{"formula": "clean (100)-oriented TiN surface", "case": "reaction RuCpEt(CO)2 → Ru(C5H5)(CO)2* + Et* (RuCpEt(CO)2 = dicarbonyl(cyclopentadienyl)(ethyl)ruthenium) at a full inhibitor layer of aniline (bound by aniline → C6H6N* + ½ H2; 4.5 per nm²), 1.78 nm² supercell", "xc": "optB88-vdW//r²SCAN+rVV10", "remark": "not checked against measurements; from a constrained structure, not a true saddle; the inhibitors move aside, over an unknown barrier", "ΔETS (vs. separated reactants) [eV]": 3.86, "activation energy from the adsorbed state [eV]": 4.46, "shift of the transition-state energy by the inhibitor, inhibited less uninhibited surface, each at its best site [eV]": 4.15}
{"formula": "bare W(110)", "case": "reaction Ru(tmm)(CO)3 → C7H5O3Ru* + H* (by C-H scission; Ru(tmm)(CO)3 = tricarbonyl(trimethylenemethane)ruthenium) at a full inhibitor layer of butanethiol (bound by BuSH → C4H9S* + ½ H2; 6.1 per nm²), less one molecule per cell,, 1.48 nm² cell", "xc": "r²SCAN+rVV10", "remark": "the reference layer relaxed to a lower form", "qB(reacting C, TS) from Bader charge analysis [e]": -0.62, "qB(reacting H, TS) from Bader charge analysis [e]": -0.09}
{"formula": "a-HfO2 (6.7 OH/nm²)", "case": "reaction [C2H3O2]* + HfCpCl3 → Cl* + [C2H3O2]Hf(C5H5)Cl2* (HfCpCl3 = trichloro(cyclopentadienyl)hafnium) at a full inhibitor layer of acetic acid (bound by AcOH + OH* → C2H3O2* + H2O; 6.7 per nm²), less one molecule per cell,, 1.19 nm² supercell", "xc": "r²SCAN+rVV10", "remark": "not checked against measurements; one patch of a glass that a learned potential made; other bonds change too", "reaction energy from the separated reactants to the adsorbed products [eV]": -0.29}
{"formula": "a-SiO2 (4.1 OH/nm²)", "case": "reaction C10H23Si* + H2 → C10H24Si + H* at a full inhibitor layer of (dimethylamino)dimethyl(octyl)silane (bound by SiMe2(nOct)(NMe2) + H* → SiC10H23* + C2H7N; 2.8 per nm²), 1.45 nm² supercell", "xc": "rev-vdW-DF2//r²SCAN+rVV10", "remark": "r2SCAN+rVV10 missed its lab check on layers' densities and losses; one patch of a glass that a learned potential made; the reference surface relaxed to a lower form; the slab has a lower form", "reaction energy from the separated reactants to the adsorbed products [eV]": 0.89, "reaction energy from the separated reactants to the separated products [eV]": 1.89, "desorption energy of the gaseous by-product [eV]": 1.01}
{"formula": "bare Ru(0001) slab", "case": "reaction Ru(tmm)(CO)3 → C7H5O3Ru* + H* (by C-H scission; Ru(tmm)(CO)3 = tricarbonyl(trimethylenemethane)ruthenium) at a full inhibitor layer of (dimethylamino)dimethyl(octyl)silane (bound by SiMe2(nOct)(NMe2) → SiC12H28N* + ½ H2; 1.9 per nm²), less one molecule per cell,, 1.57 nm² supercell, gas pressure 10 Pa", "xc": "transition-state theory on optB88-vdW//r²SCAN+rVV10", "remark": "not checked against measurements; from a constrained structure, not a true saddle; the reference layer relaxed to a lower form; the top may be a constrained point on the way into the layer; with estimated vibrations", "common logarithm of the forward reaction rate coefficient (per second, from the adsorbed state) at 250 °C": 11.1}
{"formula": "amorphous Al2O3 with no terminating surface groups", "case": "reaction Ru(tmm)(CO)3 → RuC7H6O3* (in which its C bonds to the surface's O; Ru(tmm)(CO)3 = tricarbonyl(trimethylenemethane)ruthenium), 1.11 nm² supercell", "xc": "HSE06-D3(BJ)//r²SCAN+rVV10", "remark": "r2SCAN+rVV10 missed its lab check on barriers; one patch of a glass that a learned potential made; the adsorbed molecule has a nearly broken bond", "activation energy from the adsorbed state [eV]": 0.64}
{"formula": "bare Mo(110) slab", "case": "reaction C2H5O* → C2H5* + O* at a full inhibitor layer of ethanol (bound by EtOH → C2H5O* + ½ H2; 5.9 per nm²), 1.54 nm² supercell", "xc": "transition-state theory on rev-vdW-DF2//r²SCAN+rVV10", "remark": "r2SCAN+rVV10 missed its lab check on layers' densities and losses; the reference surface relaxed to a lower form; the top and products are at different molecules of the layer; with estimated vibrations", "Ea(forward, 250 °C) in the Arrhenius rate law [eV]": 0.77, "250 °C rate constant in the forward direction, as log10(k/s⁻¹)": 6.1, "log10 of the forward rate per site in s⁻¹ at 250 °C, ignoring the reverse reaction": 6.1}
{"formula": "bare Cu(111) slab", "case": "reaction [C5H4N]* + Ru(tmm)(CO)3 → [C5H4N]Ru(tmm)(CO)2* + CO (Ru(tmm)(CO)3 = tricarbonyl(trimethylenemethane)ruthenium) at a full inhibitor layer of pyridine (bound by pyridine → C5H4N* + ½ H2; 4.7 per nm²), less one molecule per cell,, 1.48 nm² supercell, gas pressure 10 Pa", "xc": "transition-state theory on r²SCAN+rVV10", "remark": "not checked against measurements; from a constrained structure, not a true saddle; the final products' energy is unknown; with estimated vibrations", "log10 of the net turnover frequency in s⁻¹ at 150 °C, neglecting competing reactions": -33.1, "log10 of the net turnover frequency in s⁻¹ at 250 °C, neglecting competing reactions": -27.0, "log10 of the net turnover frequency in s⁻¹ at 350 °C, neglecting competing reactions": -22.8}
{"formula": "amorphous MoO3 with 4.1 OH per nm² (a model of molybdenum's native oxide), carrying the product of MoOCl4 → MoOCl3* + Cl*", "case": "H2 adsorbed, 1.46 nm² supercell", "xc": "transition-state theory on r²SCAN+rVV10", "remark": "not checked against measurements; one patch of a glass that a learned potential made; the precursor's own reaction is doubtful", "log10 of the pre-exponential factor for molecular desorption in s⁻¹ at 250 °C": 11.3, "log10[k_des,mol (s⁻¹)] at 150 °C": 12.1, "log10[k_des,mol (s⁻¹)] at 250 °C": 11.9, "log10[k_des,mol (s⁻¹)] at 350 °C": 11.8, "log10[k_des,mol (s⁻¹)] at 450 °C": 11.7}
{"formula": "bare Rh(111) slab", "case": "reaction RuO4 → RuO3* + O*, 0.99 nm² supercell", "xc": "RPBE//r²SCAN+rVV10", "remark": "r2SCAN+rVV10 missed its lab check on barriers; a bond of the adsorbed molecule is much longer than in the gas; a higher saddle may lie on the way; a lower path may exist; its electronic state is in doubt; r2SCAN+rVV10's magnetism here may be an artefact", "activation energy from the adsorbed state [eV]": 0.02}
{"formula": "bare β-Mo2N(001)", "case": "MoO2Cl2 adsorbed, 1.44 nm² supercell", "xc": "r²SCAN+rVV10", "remark": "r2SCAN+rVV10's magnetism here may be an artefact; the slab has a lower form", "adsorption-induced change in cell dipole moment, positive with the positive end outward [e Å]": -0.43, "work-function shift on adsorption [eV]": 0.52, "shift in the adsorption energy due to zero-point vibrations [eV]": 0.03, "ΔS_ads^harm at 250 °C, 1 bar [J/(mol K)]": -217}
{"formula": "clean (001) surface of C54-TiSi2", "case": "reaction Ru(PhEt)(Et-chd) → C16H21Ru* + H* (by C-H scission, with further changes of bonds; Ru(PhEt)(Et-chd) = (1-ethyl-1,4-cyclohexadiene)(ethylbenzene)ruthenium), 1.57 nm² supercell", "xc": "optB88-vdW//r²SCAN+rVV10", "remark": "r2SCAN+rVV10 missed its lab check on barriers; a lower path may exist; crowded by its periodic images; other bonds change too; the slab has a lower form", "ΔETS (vs. separated reactants) [eV]": -2.60}
{"formula": "Si(100)(2×1) saturated with one OH/H pair per dimer (all OH on one side of the row)", "case": "reaction O-[C3H9Si]* + MoO2Cl2 → O-MoOCl2(O[C3H9Si])* at a full inhibitor layer of (dimethylamino)trimethylsilane (bound by SiMe3(NMe2) + H* → SiC3H9* + C2H7N; 3.4 per nm²), 1.18 nm² supercell", "xc": "rev-vdW-DF2//r²SCAN+rVV10", "remark": "not checked against measurements; an electron may have moved between the precursor and the surface", "ΔETS (vs. separated reactants) [eV]": 2.15, "activation energy from the adsorbed state [eV]": 2.43}
{"formula": "a-Si3N4 surface bearing 4.3 NH2 groups and 4.3 NH groups per nm²", "case": "reaction N-[C6H12BO2]* + HfCl4 → N-HfCl3* + [C6H12BO2]Cl at a full inhibitor layer of pinacolborane (bound by HBpin + H* → BC6H12O2* + H2; 1.7 per nm²), 1.16 nm² supercell, gas pressure 10 Pa", "xc": "transition-state theory on r²SCAN+rVV10", "remark": "not checked against measurements; an unconfirmed saddle; its edge-sharing tetrahedra may be unusually reactive; one patch of a glass that a learned potential made; the slab has a lower form; with estimated vibrations", "lg(A/s⁻¹) for the forward reaction of the adsorbed reactant, T = 250 °C": 13.1, "common logarithm of the forward reaction rate coefficient (per second, from the adsorbed state) at 250 °C": -3.8}
{"formula": "hydroxylated hexagonal La2O3(0001) slab with a surface OH concentration of 10.0 nm⁻²", "case": "MoO2Cl2 adsorbed on a full inhibitor layer of aniline (bound by aniline + OH* → C6H6N* + H2O; 3.3 per nm²), 1.20 nm² supercell", "xc": "optB88-vdW//r²SCAN+rVV10", "remark": "not checked against measurements; the slab has a lower form; the surface has many forms, and lower ones may exist", "molecular adsorption energy, E(surface + molecule) − E(surface) − E(molecule) [eV]": -0.89}
{"formula": "amorphous WO3 with 4.1 OH/nm² (model of the native oxide on W)", "case": "reaction O-H* + Mo(cht)(CO)3 → O-Mo(CO)3(cht·H)* (Mo(cht)(CO)3 = tricarbonyl(cycloheptatriene)molybdenum), 1.46 nm² supercell", "xc": "rev-vdW-DF2//r²SCAN+rVV10", "remark": "not checked against measurements; one patch of a glass that a learned potential made", "adsorbed-product state energy with respect to the isolated reactants (with annealing of the surface) [eV]": -1.02}